Computed values

When Hg2SnSe4 (space group I-4) is calculated with r2SCAN+rVV10, the density is 7.04 g/cc, the formation energy with respect to competing phases is 12 meV atom⁻¹ and the cohesive energy per atom is 2.55 eV atom⁻¹. In experiments on it, the density is 7.03 g/cm³ (thiogallate (defect chalcopyrite)). When the (0001) Sc2In2N surface (space group R-3m, rhombohedral) is calculated with r2SCAN+rVV10, the surface energy is 0.88 J/m². We ran PBEsol on La5Bi3 (space group P63/mcm) and found that its bulk elastic modulus is 55 GPa. We ran r2SCAN+rVV10 on the (010) Sc2ZrN surface (space group Immm, orthorhombic) and found that its work function φ is 3.05 eV. We ran r²SCAN on the (110) ScW7Mo24 surface (space group Fm-3m, cubic) and found that its surface energy is 3.05 J/m². When Mg10TiSnO8(BO3)4 (space group C2/m, monoclinic) is calculated with HSE06, the V/N is 9.7 Å³ per atom. When SrCa2Sc6O12 (space group P-3) is calculated with r2SCAN+rVV10, the electron effective mass for density of states calculations is 3.02 m0, the density of states effective mass of holes mdh is 5.90 m0, the closest approach in energy of the next band to the lowest conduction band in the vicinity of the CBM is 0.84 eV, the m*e along the lightest axis is 0.34 m0, the heaviest principal electron mass is 32 m0 and the absolute CBM offset between spin channels is 0.00 eV. When Li2FeScSi4O12 (space group C2, monoclinic) is calculated with r2SCAN+U, the maximum magnetic moment on an individual atom is 3.99 Bohr magnetons, the saturation magnetic polarisation Js is 0.00 T and the energy gain of the FM state over the most stable alternative spin configuration is -4 meV per magnetic atom.